When the neutral V_Te defect (3-fold site) in monoclinic Rb2Te5 (C2/m, no. 12) (28-atom cell, Rb-rich) is calculated with r²SCAN+D3(BJ)+SOC (remark: doubtful: it includes the strain energy of another functional's geometry), the formation energy E_f is -0.19 eV.
When a neutral Ni vacancy in Ni3Ge (P63/mmc) (24-atom cell, Ni-rich) is calculated with r²SCAN+rVV10, the formation energy E_f is 0.93 eV.
When the neutral Ga_P defect (site 6 of 6) in triclinic Ga2Al2P3As (P1, no. 1) (32-atom cell, from the pure elements) is calculated with HSE06 (remark: doubtful: it includes the strain energy of another functional's geometry), the formation energy E_f is 4.00 eV.
We ran PBEsol on a neutral Se-on-Te antisite in Cu2HgSnSe2Te2 (Fmm2) (32-atom cell, from the pure elements) and found that its formation energy E_f is -0.29 eV.
When the neutral Pd_In defect (site 3 of 3) in tetragonal PdIn6 (P4/mmm, no. 123) (28-atom cell, Pd-rich) is calculated with r2SCAN, the formation energy E_f is -0.81 eV.
We ran HSE06 on the neutral Li_i defect in orthorhombic Ba2Lu2O5 (Ima2, no. 46) (36-atom cell, from the pure elements) (remark: doubtful: it includes the strain energy of another functional's geometry) and found that its formation energy E_f is 1.01 eV.
We ran BLYP on the neutral V_Cl defect in tetragonal BaPbCl4 (P4/mmm, no. 123) (24-atom cell, from the pure elements) (remark: doubtful) and found that its formation energy E_f is 3.82 eV.
When the neutral V_Mg defect (site 3 of 3) in rhombohedral Mg5Ni3O8 (R-3m, no. 166) (32-atom cell, from the pure elements) is calculated with BEEF-vdW (remark: doubtful: it includes the strain energy of another functional's geometry), the formation energy E_f is 4.61 eV.
We ran HSE06 on the neutral V_Ga defect (5-fold site) in triclinic Sr3Pt4Ga7 (P-1, no. 2) (28-atom cell, from the pure elements) (remark: doubtful: it includes the strain energy of another functional's geometry) and found that its formation energy E_f is 1.33 eV.
We ran PET-OMat-S (machine-learned potential) on a neutral Ag-on-In antisite (site 1 of 2) in Au12AgIn3 (Amm2) (32-atom cell, from the pure elements) and found that its formation energy E_f is 0.34 eV.
When the neutral Ti_Au defect in tetragonal TiAu2Sn (P4/mmm, no. 123) (32-atom cell, from the pure elements) is calculated with rev-vdW-DF2 (remark: doubtful: it includes the strain energy of another functional's geometry), the formation energy E_f is -0.37 eV.
We ran LDA on the neutral H_i defect in rhombohedral CsNa2Bi (R-3m, no. 166) (32-atom cell, from the pure elements) (remark: doubtful: it includes the strain energy of another functional's geometry) and found that its formation energy E_f is 0.91 eV.